Simulation summary

[r²SCAN] Sc2OsRh in Fm-3m, neutral missing rhodium atom: change in net magnetic moment per vacancy = 0.00 μ_B
[r²SCAN] disilicon dinitride oxide in Cmc21: enthalpy of formation = -1.83 eV/atom; vs lab value: formation enthalpy -1.84 eV/atom (sinoite, 298.15 K)
[r²SCAN+rVV10] Sc6GaS4 in Cmcm: enthalpy of formation = -1.74 eV/atom
[r²SCAN] Fe3GaGe2 (10-10) surface in P6/mmm: surface energy σ = 1.63 J/m²
[r²SCAN] TaRu2Pt in P4/mmm: average volume per atom = 14.8 Å³ per atom
[r²SCAN+rVV10] Sc4C5 in Pbam, (211) surface: surface energy σ = 1.65 J/m²
[r²SCAN+rVV10] β-strontium imide: elastic shear modulus = 38 GPa, E = 94 GPa
[r²SCAN] Ca3ZnO (101) surface in Imma (remark: on the Ca3O2 side of (101), next to Ca): r²SCAN barrier height Eb for dissociative chemisorption of gaseous H2 = 0.32 eV, H2 dissociation TS energy (r2SCAN) = 0.32 eV
[r²SCAN+rVV10] CdZn3Te4 (001) surface in I-42m: surface energy σ = 0.51 J/m²
[r²SCAN] Mg3Rh2Cd3 (10-17) surface in R3m: surface energy σ = 1.01 J/m²
[r²SCAN] LiMn2N3 in Cmc21, neutral missing nitrogen atom: change in net magnetic moment per vacancy = 0.81 μ_B
[r²SCAN+rVV10] wurtz-stannite Cu2MgSiS4: ρ_calc = 3.46 g/cm3, formation energy ΔEcp relative to the most competing phases = 9 meV atom⁻¹, cohesive energy (E_coh) = 4.25 eV/atom; vs lab value: density 3.392 g/cm³ (orthorhombic, from X-ray cell)
[derived from a search for surface states (r²SCAN+rVV10)] HgZn2Se2S in Cmc21 (remark: may differ on a face or cut of like energy): semi-local surface gap normalised to the bulk value, Eg,surf/Eg,bulk = 100 %
[r²SCAN] ThIr2Si2 (111) surface in P4/nmm: surface energy σ = 1.82 J/m²
[r²SCAN] Li18Ta17TcO36 in P3m1: incompressibility = 171 GPa
[r²SCAN] Hf2CuAs in P21/m: average volume per atom = 17.4 Å³ per atom